First-principles data

1. Ti2MgSi4O12 (P1): r2SCAN+U hull distance 27 meV atom⁻¹, crystallographic density D_x 3.28 g/cm3
2. LaTlK2F8 (P2/m): r2SCAN shifted to the HSE06 gap absorption threshold for vertical transitions at α = 1 μm⁻¹ 5.25 eV, computed onset–gap separation (E_onset − E_gap) 0.23 eV, absorption threshold for vertical transitions at α = 10 μm⁻¹ 5.59 eV, coefficient of direct absorption for 589 nm light 0.00 per μm, theoretical maximum power conversion efficiency of a 0.5 μm thick solar cell from direct absorption 0.0 %
3. Sn4NiY2 (Amm2): r2SCAN L* 78, color coordinate a* 1, b* 3, CIELAB chroma C* 3
4. U2RaFr2O7 (I4/mmm): r2SCAN+U computed smallest direct gap 2.45 eV, computed E_g^SOC 2.01 eV